DFT results

According to HSE, WTiC2 (P-6) has a density of states within about 0.4 eV of the Fermi level of 0.360 states/eV per atom. According to vdW-DF2, BaCu2Al (R-3m) has a density of states within about 0.2 eV of the Fermi level of 0.577 states/eV per atom and a mean Fermi velocity of 5.475 10⁵ m/s. According to r²SCAN, CdPbF6 (R-3) (remark: without LO-TO splitting) has a highest zone-center phonon frequency of 541 cm⁻¹. At the SG4 level, SnSi3 (P-4m2) (at 0.5 GPa) shows a volume of 22.9 Å³ per atom. According to GGA-PBEsol, Be3CdSeTe3 (R3m) has an elastic Debye temperature of 274.0 K. According to PET-OMat-S (machine-learned potential), Cd4MgZnSe5Te (Cm) has a transverse speed of sound in a polycrystal of 1.789 km/s and an elastic Debye temperature of 193.7 K. According to PBEsol+SOC, MgY3O (Pm-3m) has a density of states within about 0.4 eV of the Fermi level of 0.729 states/eV per atom. At the r2SCAN+D4 level, ZnAlBSe4 (I-4) (on the lattice of ZnAlBS4) shows a mean electronic relative permittivity of 6.614, a long-wavelength refractive index (mean over directions) of 2.572 and a birefringence (extraordinary less ordinary index) of -0.043.